Calculated properties

With r2SCAN, we obtain for MoNi$_3$Ru$_3$Ti in P4mm, #99 (remark: doubtful: the k-mesh, or the interpolation on it, may be too coarse) a λ of 0.385.